crystal & space group & case & functional & remark & electronic density of states near the Fermi level (within about 0.4 eV) [states/eV per atom] \\
\hline
orthorhombic PdPtSi2 & Pmn21 & 2 + 2 superlattice & DFT (PBEsol) & doubtful: the average over energy may be far from the value at the Fermi level itself, and can even change the other way & 0.250 \\